Calculated properties

Compound & Symmetry & Method & Remark & Heat of formation [eV per atom] \\
\hline
sodium lithium copper silicide (Na₂LiCu₃Si₆) & #155 & optB86b-vdW & doubtful: it includes the strain energy of another functional's geometry & 0.25 \\
Nb-Au-Mg compound NbAuMg & #194 & PET-MAD-S 1.6 (machine-learned potential) & - & -0.12 \\